r2SCAN+rVV10 predicts that La2PbTe4 (space group C2/m, No. 12) has a density of 5.95 g/cm³, an energy relative to the most stable decomposition products of 113 meV per atom and an E_coh of 4.46 eV per atom. DFT (r2SCAN) predicts that a (001)-oriented surface of Al4Cu3Co (space group P4/mmm, No. 123) has a work function φ of 4.45 eV. DFT (r2SCAN) gives Cu4Hf3Si4 (space group Immm, No. 71) a G of 94 GPa and an elastic modulus (E) of 236 GPa. DFT (r2SCAN) predicts that a (101)-oriented surface of IrZr3 (space group I-42m, No. 121) has a γ_surf of 1.81 J/m^2. DFT (PBEsol) predicts that CuAs (space group P63/mmc, No. 194) has a logarithmic average phonon frequency ω_log of 11.3 meV, a defect-free London length λL of 33 nm, an intrinsic coherence length ξ0 of 205 nm, a Fermi-surface variation of the superconducting energy gap Δ of 37 % and a λ × mean-squared phonon energy of 138 meV². r2SCANh predicts that BaRe2O8·H2O (space group P-1, No. 2) has a net magnetic moment μ of 0.00 μB/atom. DFT (r2SCAN) predicts that Zn2GeTe4 (space group I-4) has a heat of formation of -0.33 eV per atom. DFT (r2SCAN) gives ZrPbO4 (space group P2/c, No. 13) (temperature: 300) a lattice thermal conductivity κL in the c direction at 300 K from the phonon BTE with the r2SCAN functional of 9.95 W/m-K.